Simulation summary

B2GP-PLYP-D3(BJ)//ωB97X-D3(BJ) run on reaction Rh(OH)(g) + e⁻ → Rh(g) + OH⁺(g) + 2e⁻ (remark: not checked against measurements; a ground state's spin is unsure; an atom's spin-orbit lowering may be too small) finished: thermodynamic threshold (T = 0 K) = 15.88 eV